Calculated properties

TiTa2Ru6Al3 (P-3m1) by LDA (remark: doubtful: it includes the strain energy of another functional's geometry) => formation energy per atom -0.72 eV atom⁻¹
SrSn2Ge2 (P-3m1) by PBEsol+D3(BJ) => electronic density of states near the Fermi level (within about 0.2 eV) 0.275 states/eV per atom
Ba4Cu3O6Se (Im-3m), Ar(i)^{0} center, 28-atom simulation cell, with respect to the elemental phases by GGA-PBEsol => E_form 3.91 eV
TaNb2W3C3 (P3m1), neutral W vacancy (site 1 of 3), 36-atom cell by r²SCAN => electronic density of states near the Fermi level (within about 0.4 eV) 0.373 states/eV per atom